At the HSE06 level, C on N's site next to Li on Al's site in wurtzite AlN (space group P63mc) (charge -2, spin 1/2, about C3v symmetry, nucleus: N with 4 Al at 1.87 to 1.94 Å, 2.95 Å from the atom with the most spin, mean of 3 alike) shows a smallest-magnitude principal value of the ¹⁴N hyperfine tensor of 6.25 MHz, a nitrogen-14 hyperfine interaction tensor eigenvalue with the middle absolute value of 6.32 MHz, a principal ¹⁴N hyperfine coupling constant of largest magnitude of 11.8 MHz and a core-polarization contribution to the ¹⁴N isotropic hyperfine coupling constant of -1.58 MHz. At the HSE06 level, Pd substituting for Si in β-trisilicon tetranitride (charge -3, spin 1/2, about C1 symmetry, nucleus: N with 2 Si at 1.65 Å and 1 Pd at 2.13 Å, 2.13 Å from the atom with the most spin) shows a smallest-magnitude principal value of the ¹⁴N hyperfine tensor of 42.6 MHz, a nitrogen-14 hyperfine interaction tensor eigenvalue with the middle absolute value of 42.9 MHz, a principal ¹⁴N hyperfine coupling constant of largest magnitude of 63.9 MHz and a core-polarization contribution to the ¹⁴N isotropic hyperfine coupling constant of -6.28 MHz. According to HSE06, C on B's site next to interstitial H in h-BN (space group P63/mmc) (at the measured lattice, charge +1, spin 1/2, about C3v symmetry, nucleus: N with 3 B at 1.47 Å, 1.79 Å from the atom with the most spin) (remark: this charge is never the stable one) has a smallest-magnitude principal value of the ¹⁴N hyperfine tensor of 7.00 MHz, a nitrogen-14 hyperfine interaction tensor eigenvalue with the middle absolute value of 7.00 MHz, a principal ¹⁴N hyperfine coupling constant of largest magnitude of 24.9 MHz and a core-polarization contribution to the ¹⁴N isotropic hyperfine coupling constant of -5.66 MHz. At the HSE06 level, Si on Ga's site next to interstitial N in wurtzite GaN (space group P63mc) (charge +1, spin 1/2, about Cs symmetry, nucleus: N with 1 N at 1.35 Å and 2 Ga at 1.90 Å, part of the defect and with the most spin) shows a smallest-magnitude principal value of the ¹⁴N hyperfine tensor of -4.63 MHz, a nitrogen-14 hyperfine interaction tensor eigenvalue with the middle absolute value of -6.21 MHz, a principal ¹⁴N hyperfine coupling constant of largest magnitude of 101 MHz and a core-polarization contribution to the ¹⁴N isotropic hyperfine coupling constant of -35.6 MHz.